We ran HSE06 on the (100) surface of TaPd2Cu [I4/mmm] (3.8 Å film) and found that its vacuum work function is 4.95 eV.

We ran PET-OMat-S (machine-learned potential) on NaYTl<sub>2</sub>Cl<sub>6</sub> (sodium yttrium thallium chloride) [R-3] and found that its elastic stiffness c44 is 5.33 GPa, its ν<sub>VRH</sub> is 0.340, its v<sub>L</sub> (polycrystal) is 2.408 km/s, its transverse wave speed c<sub>T</sub> in a polycrystalline solid is 1.184 km/s and its Θ<sub>D</sub> (elastic) is 126.3 K.

When the neutral Sr vacancy (15-fold site) in Sr-Zn-Al compound Sr<sub>3</sub>Zn<sub>3</sub>Al [P-1] (supercell size: 28 atoms) is calculated with HSE06, the mean density of states in a window of roughly ±0.4 eV centred on E<sub>F</sub> is 0.550 states/eV per atom.

When CuIrGeS<sub>4</sub> [Imma] is calculated with optPBE-vdW, the calculated widest gap in the density of states around E<sub>F</sub> is 0.576 eV and the calculated highest occupied to lowest unoccupied eigenvalue gap is 0.576 eV.

When the neutral Rh vacancy (next to 2 Pt, 6 Rh and 4 V) in V-Rh-Pt compound VRh<sub>2</sub>Pt [Ama2] (32 atoms per supercell, pure elements as reference) is calculated with PET-OMat-S (machine-learned potential), the formation energy is 2.13 eV.

When Fe4Pt3Ni [C2/m] is calculated with PBEsol, the ΔE<sub>f</sub> is -0.16 eV/atom.

When neutral antisite Au on the Cu sublattice in Au-Cu compound Au<sub>4</sub>Cu [C2/m] (supercell size: 30 atoms) is calculated with r²SCAN, the average displacement of first-nearest-neighbor atoms away from the defect site is 0.047 angstrom and the largest host-atom relaxation distance is 0.073 angstrom.

We ran HSE06 on Cs3RbAu2P2 [Pm] and found that its harmonic mean of the directional hole effective masses is 0.987 m₀.

We ran r²SCAN on the (110) surface plane of Au-Cu compound AuCu<sub>2</sub> [I4/mmm] (t<sub>film</sub> = 8.6 Å) and found that its vacuum work function is 4.91 eV.

We ran SevenNet-l3i5 (machine-learned potential) on Co<sub>4</sub>Hf<sub>2</sub>Si<sub>3</sub>Ge [Amm2] and found that its mean atomic volume is 13.7 A^3/atom.

When a neutral Al vacancy in Pt2Cu2Al [R-3m] (35-atom cell) is calculated with r²SCAN, the average displacement of first-nearest-neighbor atoms away from the defect site is -0.020 angstrom and the largest host-atom relaxation distance is 0.056 angstrom.

We ran AM05 on the Mo-Cu-Ru-Ni compound MoCu<sub>2</sub>Ru<sub>2</sub>Ni<sub>3</sub> [Pmm2] and found that its ΔE<sub>f</sub> is 0.16 eV/atom.

We ran r²SCAN on the Y-Au-Al compound YAu<sub>8</sub>Al<sub>2</sub> [C2/m] and found that its ΔE<sub>f</sub> is -0.43 eV/atom.

We ran r²SCAN on La6Al2NO [Fm-3m] and found that its mean density of states in a window of roughly ±0.4 eV centred on E<sub>F</sub> is 0.528 states/eV per atom.

We ran PBEsol on the (010) surface plane of Au-Zn compound AuZn<sub>5</sub> [P2<sub>1</sub>/m] (t<sub>film</sub> = 4.0 Å) and found that its vacuum work function is 3.94 eV.

We ran r²SCAN on the (10-10) surface plane of YScSb<sub>2</sub> (yttrium scandium antimonide) [P-3m1] (t<sub>film</sub> = 14.5 Å) and found that its surface energy per unit area is 0.89 J m-2.